crystal & space group & case & method & remark & result \\
\hline
trigonal ScAlN$_{2}$ & #156 & -0.75% uniaxial strain along [11-20] & DFT-PBEsol & without LO-TO splitting & highest-frequency Γ mode without LO–TO splitting 666 cm⁻¹ \\
monoclinic TiNbGe$_{2}$Si$_{2}$ & #5 & - & MS-B86bl & - & ΔH$_{f}$ -0.47 eV/atom \\